First-principles data

Pd6In3Ti2Ga (space group Cmmm) / r²SCAN / frequency of the lowest Γ-point optical mode (negative values denote imaginary frequencies) 41.59 1/cm
Mg2HgP2 (space group P3m1) / TASK / harmonic mean of the directional hole effective masses 0.690 m_0
Ag5Sn (space group R32, #155), ε_biax = +3.6% in the (10-10) plane / HSE06 / volume 19.2 A^3/atom
TiTaWPt (space group F-43m) / EAM (force field) (remark: without LO-TO splitting) / top zone-centre optical mode 227 1/cm
CdZn3Te2Se2 (space group Pmm2) / r²SCAN / maximum phonon frequency at Γ (simulation cell) 207.8 1/cm / mixing enthalpy with respect to Pmm2 CdZn3Se4 and Pmm2 CdZn3Te4 19.47 meV/atom
Hf3VN4 (space group Pmmm) / PBEsol / polycrystalline longitudinal sound velocity 6.255 km s⁻¹ / shear sound speed (polycrystalline) 3.615 km s⁻¹ / θ_D from elastic constants 540.0 K
ZnTiO3 (space group P-1) / SevenNet-0 (machine-learned potential) / volume 14.7 A^3/atom
CdHgZn2S4 (space group P-42m, #111), strained +5.4% in shear between [110] and [001] / r²SCAN (remark: without LO-TO splitting) / top zone-centre optical mode 306 1/cm
CdAl2SeTe3 (space group P1, #1), under uniaxial strain of -1.5% in the [010] direction / r²SCAN / static ε_r 9.4
CuNb2Sb3 (space group P-4m2) / r²SCAN / frequency of the lowest Γ-point optical mode (negative values denote imaginary frequencies) 90.17 1/cm
Cu2HgPbTe4 (space group I-42m, #121) / r²SCAN / electronic density of states near the Fermi level (within about 0.2 eV) 0.239 states/eV per atom
CaAg2Sn3 (space group P6/mmm, #191) / BLYP (remark: without LO-TO splitting) / top zone-centre optical mode 140 1/cm